Within r²SCAN, Nb8As3P5 [Cm] (ε_biax = +1% in the (001) plane) is found to have a computed band gap of 0.00 eV.

La2CoIn5Ga5 [I-4m2] (+1% biaxial strain in the (100) plane) was studied in DFT-LDA, where its computed band gap equals 0.00 eV.

Within GGA-PBEsol, MnFeNiO4 [Imma] (+1.6% [100] uniaxial strain, lateral dimensions fixed) is found to have a computed band gap of 0.00 eV.

rutile-type ZrO2 (ε_biax = -1.2% in the (100) plane) was studied in HSE06@PBE, where its computed band gap equals 5.49 eV. Experiment gives unstrained ZrO2 (phase not stated) a band gap of 5.7 eV (approximate).

Within vdW-DF-C09, L1₁-ordered CuPt (at the lattice parameters of NiPt) is found to have a computed band gap of 0.00 eV.

W3MoGeSi7 [Amm2] was studied in r²SCAN, where its computed band gap equals 0.00 eV.

NaSi [C2/c] was studied in GGA-PBEsol, where its computed band gap equals 1.12 eV.

Within PBE0@PBE, MgZnHgTe3 [Imm2] is found to have a computed band gap of 2.12 eV.

AsTaO4 [Cmmm] (P-1 symmetry prior to optimization) was studied in RPBE, where its computed band gap equals 1.02 eV.

SrPd2Ga2 [I4/mmm] was studied in GGA-PBE, where its computed band gap equals 0.00 eV.

Within HSE06@PBE, SrAl2HfO6 [R32] (at a pressure of 3 GPa) is found to have a computed band gap of 5.69 eV.

GeSiO4 [P21] was studied in GLLB-SC, where its computed band gap equals 7.09 eV.

Within optB88-vdW, Mo2SSe3 [Pmn21] (ε_biax = -2.4% in the (001) plane) is found to have a computed band gap of 0.91 eV.

In2AlSbAs2 [I-4m2] was studied in DFT-LDA (remark: doubtful: so small a gap may close between the k-points), where its computed band gap equals 0.05 eV.

Within HSE06@PBE, Si2GeO6 [C222] (ε_biax = +2% in the (010) plane, all other strains zero) is found to have a computed band gap of 6.38 eV.

AlBN2 [Cm] (ε_biax = +0.8% in the (100) plane) was studied in GGA-PBEsol, where its computed band gap equals 2.76 eV.